Crystal  Symmetry  Case  Method  Binding energy of an extra hydrogen atom to the host lattice [eV]  ΔV_rel(H_i) [Å³]  Difference in total cell magnetic moment (with minus without one interstitial H atom) [μ_B]
PtGe2  Pnnm, orthorhombic  H interstitial (H_i)  r2SCAN  -0.40  9.0  0.00